r2SCAN+rVV10 gives a neutral As atom on C's site in H-covered diamond(110) (1.07 nm² cell) (remark: a carrier lies partly on the slab's underside; its electronic state is in doubt) a mean length of the As atom's bonds to the host (in the second atomic layer) of 1.80 Å, a mean length of the As atom's bonds to the host (in the third atomic layer) of 1.77 Å, a mean length of the As atom's bonds to the host (in the fourth atomic layer) of 1.77 Å and a mean length of the As atom's bonds to the host (in the fifth atomic layer) of 1.76 Å.